compound; case; theory; remark; H binding energy (positive if bound) relative to interstitial H 4.9 Å into GaN, Fermi level at the GaN VBM [eV]; binding energy of H (positive for bound) referenced to the H interstitial 4.9 Å deep in GaN, EF at midgap of GaN [eV]
C on Ga's site with added H near the interface of Si3N4 on the polar faces of GaN; interface 1 (Si3N4 on Ga-polar GaN(0001)), 3.7 Å into the GaN; HSE06; "one site in one model; the passivant doesn't stay bonded at the defect; not checked against measurements"; 0.62; 1.43